Simulation summary

| formula | case | functional | remark | result |
|---|---|---|---|---|
| polycrystalline fluorite CoSi2 interconnect line with a 1 nm nonconducting liner | trench twice as deep as wide, 295 K, diffuse walls, no grain boundaries | LAK + a Boltzmann-Landauer line model | not checked against measurements; some of the line model's inputs missed their lab checks | line resistance per unit length at 12 nm trench width 724 Ω/μm |
| polycrystalline bcc Mo interconnect line with no liner | trench twice as deep as wide, 295 K, diffuse walls, grains as long as the conductor is wide | LAK + a Boltzmann-Landauer line model | not checked against measurements; some of the line model's inputs missed their lab checks; the grain boundaries' resistance may not be converged | line resistance per unit length at 8 nm trench width 1960 Ω/μm; line resistance per unit length at 10 nm trench width 1070 Ω/μm; line resistance per unit length at 15 nm trench width 363 Ω/μm; line resistance per unit length at 20 nm trench width 173 Ω/μm; line resistance per unit length at 50 nm trench width 18.6 Ω/μm |
| polycrystalline fluorite NiSi2 interconnect line with no liner | trench twice as deep as wide, 295 K, diffuse walls, grains as long as the conductor is wide | PBEsol + a Boltzmann-Landauer line model | not checked against measurements; some of the line model's inputs missed their lab checks; the grain boundaries' resistance may not be converged | line resistance per unit length at 8 nm trench width 4980 Ω/μm; line resistance per unit length at 10 nm trench width 2650 Ω/μm; line resistance per unit length at 15 nm trench width 865 Ω/μm; line resistance per unit length at 20 nm trench width 398 Ω/μm; line resistance per unit length at 50 nm trench width 38.3 Ω/μm |
| polycrystalline C11b WSi2 interconnect line with a 0.5 nm nonconducting liner | trench twice as deep as wide, 295 K, diffuse walls, grains as long as the conductor is wide | PBEsol + spin-orbit coupling + a Boltzmann-Landauer line model | not checked against measurements; some of the line model's inputs missed their lab checks; the grain boundaries' resistance may depend on the cell; the grain boundaries' resistance may not be converged; another form of a grain boundary would change it | line resistance per unit length at 8 nm trench width 28300 Ω/μm; line resistance per unit length at 10 nm trench width 13800 Ω/μm; line resistance per unit length at 15 nm trench width 3870 Ω/μm; line resistance per unit length at 20 nm trench width 1610 Ω/μm; line resistance per unit length at 50 nm trench width 110 Ω/μm |
| polycrystalline θ-CuAl2 interconnect line with a 1 nm nonconducting liner | trench twice as deep as wide, 295 K, diffuse walls, grain length three times the conductor's width | r2SCAN + a Boltzmann-Landauer line model | not checked against measurements; some of the line model's inputs missed their lab checks; the grain boundaries' resistance may not be converged | line resistance per unit length at 12 nm trench width 609 Ω/μm |
| polycrystalline CsCl-type RuAl interconnect line with a 1 nm nonconducting liner | trench twice as deep as wide, 295 K, diffuse walls, grains as long as the conductor is wide | PBEsol + a Boltzmann-Landauer line model | not checked against measurements; some of the line model's inputs missed their lab checks; the grain boundaries' resistance may not be converged; a grain boundary is taken without spin, though a magnetic state lies lower; another form of a grain boundary would change it | line resistance per unit length at 8 nm trench width 4050 Ω/μm; line resistance per unit length at 10 nm trench width 1900 Ω/μm; line resistance per unit length at 15 nm trench width 538 Ω/μm; line resistance per unit length at 20 nm trench width 234 Ω/μm; line resistance per unit length at 50 nm trench width 21.3 Ω/μm; line resistance per unit length at 12 nm trench width 1060 Ω/μm |
| a polycrystalline CsCl-type RhAl interconnect line with a 1 nm nonconducting liner | trench twice as deep as wide, 295 K, diffuse walls, grain length three times the conductor's width | PBEsol + a Boltzmann-Landauer line model | not checked against measurements; some of the line model's inputs missed their lab checks; the grain boundaries' resistance may not be converged | line resistance per unit length at 12 nm trench width 1330 Ω/μm |
| a polycrystalline fcc Au interconnect line with a 1 nm nonconducting liner | trench twice as deep as wide, 295 K, diffuse walls, grains as long as the conductor is wide | PBEsol + spin-orbit coupling + a Boltzmann-Landauer line model | not checked against measurements; some of the line model's inputs missed their lab checks; the grain boundaries' resistance may not be converged; the grain boundaries' resistance may depend on the cell | line resistance per unit length at 8 nm trench width 1870 Ω/μm; line resistance per unit length at 10 nm trench width 887 Ω/μm; line resistance per unit length at 15 nm trench width 251 Ω/μm; line resistance per unit length at 20 nm trench width 109 Ω/μm; line resistance per unit length at 50 nm trench width 9.60 Ω/μm; line resistance per unit length at 12 nm trench width 496 Ω/μm |
| polycrystalline fcc Al interconnect line with 1 nm of nonconducting liner | trench twice as deep as wide, 295 K, diffuse walls, grain length a third of the conductor's width | LAK + a Boltzmann-Landauer line model | not checked against measurements; some of the line model's inputs missed their lab checks | line resistance per unit length at 12 nm trench width 780 Ω/μm |
| polycrystalline CsCl-type IrAl interconnect line with a 1 nm nonconducting liner | trench twice as deep as wide, 295 K, diffuse walls, grains as long as the conductor is wide | PBEsol + a Boltzmann-Landauer line model | not checked against measurements; some of the line model's inputs missed their lab checks; the grain boundaries' resistance may not be converged | line resistance per unit length at 8 nm trench width 17500 Ω/μm; line resistance per unit length at 10 nm trench width 7910 Ω/μm; line resistance per unit length at 15 nm trench width 2030 Ω/μm; line resistance per unit length at 20 nm trench width 806 Ω/μm; line resistance per unit length at 50 nm trench width 50.1 Ω/μm; line resistance per unit length at 12 nm trench width 4240 Ω/μm |
| polycrystalline bcc W interconnect line with a 2 nm nonconducting liner | trench twice as deep as wide, 295 K, diffuse walls, grains as long as the conductor is wide | PBEsol + a Boltzmann-Landauer line model | not checked against measurements; some of the line model's inputs missed their lab checks | line resistance per unit length at 10 nm trench width 3410 Ω/μm; line resistance per unit length at 15 nm trench width 735 Ω/μm; line resistance per unit length at 20 nm trench width 282 Ω/μm; line resistance per unit length at 50 nm trench width 20.5 Ω/μm |
| a polycrystalline CsCl-type NiAl interconnect line with no liner | trench twice as deep as wide, 295 K, diffuse walls, grains as long as the conductor is wide | PBEsol + a Boltzmann-Landauer line model | not checked against measurements; some of the line model's inputs missed their lab checks; the grain boundaries' resistance may not be converged; the grain boundaries' resistance may depend on the cell | line resistance per unit length at 8 nm trench width 1700 Ω/μm; line resistance per unit length at 10 nm trench width 929 Ω/μm; line resistance per unit length at 15 nm trench width 316 Ω/μm; line resistance per unit length at 20 nm trench width 150 Ω/μm; line resistance per unit length at 50 nm trench width 16.0 Ω/μm |
| a polycrystalline C11b MoSi2 interconnect line with a 1 nm nonconducting liner | trench twice as deep as wide, 295 K, diffuse walls, grains as long as the conductor is wide | LAK + a Boltzmann-Landauer line model | not checked against measurements; some of the line model's inputs missed their lab checks; the grain boundaries' resistance may depend on the cell; the grain boundaries' resistance may not be converged | line resistance per unit length at 8 nm trench width 82800 Ω/μm; line resistance per unit length at 10 nm trench width 37100 Ω/μm; line resistance per unit length at 15 nm trench width 9410 Ω/μm; line resistance per unit length at 20 nm trench width 3720 Ω/μm; line resistance per unit length at 50 nm trench width 229 Ω/μm; line resistance per unit length at 12 nm trench width 19800 Ω/μm |
| polycrystalline fcc Rh interconnect line with 2 nm of nonconducting liner | trench twice as deep as wide, 295 K, diffuse walls, grains as long as the conductor is wide | r2SCAN + a Boltzmann-Landauer line model | not checked against measurements; some of the line model's inputs missed their lab checks; the functionals differ widely on the bulk resistivity | line resistance per unit length at 10 nm trench width 1380 Ω/μm; line resistance per unit length at 15 nm trench width 331 Ω/μm; line resistance per unit length at 20 nm trench width 138 Ω/μm; line resistance per unit length at 50 nm trench width 13.0 Ω/μm |
| polycrystalline fcc Ag interconnect line with 1 nm of nonconducting liner | trench twice as deep as wide, 295 K, diffuse walls, grain length three times the conductor's width | LAK + a Boltzmann-Landauer line model | not checked against measurements; some of the line model's inputs missed their lab checks; the grain boundaries' resistance may not be converged; the grain boundaries' resistance may depend on the cell | line resistance per unit length at 12 nm trench width 384 Ω/μm |